Computed values

* SrPtSi2 (Cmcm): r2SCAN meta-GGA interband ε2 (0.5 eV) 40, interband ε2 (0.75 eV) 24, interband ε2 (1 eV) 21, interband ε2 (1.25 eV) 17, interband ε2 (1.5 eV) 14, interband ε2 (2 eV) 11
* Sb2 Sn1 Ti5 (I4/mcm): r2SCAN meta-GGA formation energy -0.52 eV per atom
* ErPt4In (F-43m): r2SCAN meta-GGA elastic constant (C11) 237 GPa, elastic constant (C12) 156 GPa, elastic constant (C44) 79.5 GPa
* B1 Li1 Si2 (P42/nmc): HSE06 hybrid DFT calculated least direct gap 1.74 eV, calculated band gap with spin-orbit coupling 1.60 eV
* ordered Sc0.5Al0.5N (Pmc21): r2SCAN meta-GGA hydrostatic bulk modulus 143 GPa
* Ge1 Sc3 Te2 (Fddd): r2SCAN meta-GGA resistivity times mean free path along worst axis 28.9 ×10⁻¹⁶ Ω m²
* Nb1 Zn4 Zr5 (P4/mmm): r2SCAN meta-GGA formation energy -0.23 eV per atom
* C4H3N2O3PZn (P21/c): r2SCAN+rVV10 bulk modulus 30 GPa
* Co(H3PO4)2(H2PO4)2 (P-1): r2SCAN+U+rVV10 elastic constant (C24) 5.3 GPa, elastic constant (C25) 1.5 GPa, elastic constant (C26) 5.5 GPa, elastic constant (C34) 2.8 GPa, elastic constant (C35) -0.1 GPa, elastic constant (C36) 0.2 GPa
* Ag1 Au2 La1 (Fm-3m): r2SCAN meta-GGA states at Fermi level with spin-orbit coupling 0.36 per eV per atom
* Ga6 Mn5 (C2/m): r2SCAN meta-GGA states at the Fermi level 0.47 per eV per atom
* C7H8ClNO6 (P-1): r2SCAN+rVV10 energy above hull 500 meV/atom, cohesive energy 4.49 eV/atom, density 1.83 g/cm³
* Ge2 La1 Ru1 Sc1 (I-4m2): HSE06 hybrid DFT calculated band gap 0.00 eV
* O9 Rb1 S2 V1 (P212121): r2SCAN meta-GGA electron mass (along a) 0.89 m_e
* P1 Pd1 Sr1 (P63/mmc): r2SCAN meta-GGA mean Bader basin volume (Sr) 18.5 Å³, mean Bader basin volume (Pd) 23.1 Å³, mean Bader basin volume (P) 24.5 Å³
* C14H12Br2S3 (P21212): r2SCAN+rVV10 formation energy 0.00 eV per atom
* K2TlMnBr6 (P-1): r2SCAN+U+rVV10 nearest neighbours (Mn–Br) 2.55 Å, nearest neighbours (Tl–Br) 2.75 Å, nearest neighbours (K–Br) 3.14 Å
* Mo1 Nb4 S10 (R3m): r2SCAN+rVV10 magnetic moment 0.22 μB per atom
* C26H20N6 (P-1): r2SCAN+rVV10 electron mass (at 5° from [1−1−1]) 4.3 m_e, electron mass (at 13° from [101]) 5.7 m_e, electron mass (at 13° from [110]) 22 m_e
* C1 Ca1 In1 La2 (P4/mmm): r2SCAN meta-GGA field gradient Vzz (C) 0.24 ×10²¹ V/m², field gradient's asymmetry (C) 0.00
* Cu2 F9 Pd1 Tl3 (C2): r2SCAN+U volume 14.7 Å³ per atom
* La5CuIn4 (P4/mmm): r2SCAN meta-GGA shear modulus 22.4 GPa, Young's modulus 58.4 GPa, Poisson ratio 0.30, density 6.85 g/cm³, hydrostatic bulk modulus 49.0 GPa, universal anisotropy index 1.7
* Fe5 Sc1 (F-43m): r2SCAN meta-GGA log moment slope with log volume 1.00, hydrostatic bulk modulus 127 GPa
* Al1 Cl8 Nb1 (Cmcm): r2SCAN+rVV10 shifted to the HSE06 gap refractive index at long wavelengths 1.92, electronic permittivity 3.67, refractive index at 589 nm 2.00, birefringence at long wavelengths 0.109, birefringence at 589 nm 0.145, Abbe number 14